DFT results

Formula; Case; Functional; Remark; Result
clean (001) face of TiSi2 in the C54 structure; "surface Si atom (bonded to 2 Si and 4 Ti, and to Si of the adsorbate; level with the adsorbate-free surface's top heavy atom) beside intact adsorbed Si2H6, adsorbate coverage of 0.64 per nm²"; r²SCAN+rVV10; "the thin slab distorts; the surface is metastable, as it has a lower form; partly dissociated, with a bond stretched by over 18%; at best metastable, as a reacted form is lower"; "shortest bond length Si-Si 2.52 Å; longest bond length Si-Si 2.56 Å; shortest bond length Si-Ti 2.61 Å; longest bond length Si-Ti 2.80 Å; bond length Si-Si (to the adsorbate) 2.36 Å"
Si(100)-(2×1) with two H atoms per dimer, one at each end; "surface Si atom (bonded to 3 Si, and to Mo of the adsorbate; 0.1 Å below the adsorbate-free surface's top heavy atom) beside the adsorbed product of the step Si-H* + MoO2Cl2 → Si-MoO2Cl* + HCl, adsorbate coverage of 0.85 per nm²"; r²SCAN+rVV10; the product may have lower forms; "shortest bond length Si-Si 2.36 Å; longest bond length Si-Si 2.41 Å; bond length Si-Mo (to the adsorbate) 2.55 Å"